According to DFT (PBE), MoSBr (F-43m) has a mass density of 5.41 g/cm3, an energy above the convex hull of competing phases of 21 meV atom⁻¹ and an E_coh of 4.36 eV/atom.
At the r2SCAN+rVV10 level, Rb4C12(CO3) (Pm) shows a total magnetic moment per atom of 0.00 μB per atom.
At the r2SCAN+U level, KBaCo₂O₅ (Cm) shows a total magnetic moment per atom of 0.00 μB per atom.
At the DFT (PBEsol) level, Sm₂Mg₃Tl (R-3m) shows a Hubbard-I promotion energy of an f electron into empty conduction states of 5.4 eV.
At the r2SCAN meta-GGA level, KNi₂TeSe (I4mm) shows a formation energy from the elements of -0.55 eV/atom.
At the DFT (PBEsol) level, La₁₃Rh₄Sb₉Te₄ (R3) shows a mass density of 6.94 g/cm3 and an electronic DOS g(E_F) of 0.19 per eV per atom.
According to r2SCAN meta-GGA, Mg2MnCu3 (R-3m) has a total magnetic moment per atom of 0.00 μB per atom.
According to HSE06 hybrid DFT, BaAu₂SnS₄ (I222) has a theoretical energy gap of 1.86 eV.
According to r2SCAN meta-GGA, FeRhIr (Cmcm) has a theoretical energy gap of 0.00 eV.
According to HSE06 hybrid DFT, Lu₇Sc₅O₁₈ (P2₁/c) has a formation energy from the elements of -3.64 eV/atom.
At the r2SCAN meta-GGA level, RbFeIO₆ (P312) shows a formation energy from the elements of -1.02 eV/atom.
According to r2SCAN meta-GGA, Ti₃P (Pnma) has an average volume per atom of 15.5 Å3/atom.
According to r2SCAN meta-GGA, Ca₂AcRuO₆ (P2₁) has a max. atomic moment of 1.54 μ_B, a μ_0M of 0.00 T and an energy of the lowest non-ferromagnetic order relative to the ferromagnetic state of -17 meV per magnetic atom.
At the r2SCAN meta-GGA level, Hf₂GaSb₃ (P-4m2) shows a mass density of 9.91 g/cm3, an energy above the convex hull of competing phases of -18 meV atom⁻¹, an E_coh of 4.38 eV/atom and an electronic DOS g(E_F) of 0.34 per eV per atom.
According to r2SCAN meta-GGA, Ba2OsO5 (P4/mmm) has an energy of the lowest non-ferromagnetic order relative to the ferromagnetic state of -116 meV per magnetic atom.
At the r2SCAN meta-GGA level, TaNbMoB6 (P-6m2) shows a mass density of 8.86 g/cm3, an E_coh of 6.93 eV/atom and an electronic DOS g(E_F) of 0.32 per eV per atom.